First-principles data

Task: estimate the r2SCAN+rVV10 result for (dimethylamino)trimethylsilane adsorbed on clean TiC(100) (surface cell area 1.21 nm²).
Answer: shortest nitrogen–titanium distance, from the molecule to the surface 2.55 Å, Δd_max(Si–N)/d0 upon adsorption 4 % and net charge of the adsorbed molecule by Bader charge analysis -0.07 e

Task: estimate the r2SCAN+rVV10 result for tetrakis(dimethylamido)molybdenum adsorbed on a full inhibitor layer of bis(dimethylamino)dimethylsilane (bound by SiMe2(NMe2)2 → SiC4H12N* + C2H6N*; 1.1 per nm²), less one molecule per cell, on clean TiN(100) (surface cell area 1.78 nm²).
Answer: shortest nitrogen–titanium distance, from the molecule to the surface 2.14 Å, Mo height of the precursor above the pristine layer's top heavy atom -0.7 Å and net charge of the adsorbed molecule by Bader charge analysis -0.72 e

Task: estimate the r2SCAN+rVV10 result for (dimethylamino)trimethylsilane adsorbed on bare C54-TiSi2(001) (1.57 nm² cell) (remark: includes a rearrangement of the surface; the slab has a lower form).
Answer: shortest nitrogen–titanium distance, from the molecule to the surface 2.43 Å, Δd_max(Si–N)/d0 upon adsorption 5 % and net charge of the adsorbed molecule by Bader charge analysis -0.08 e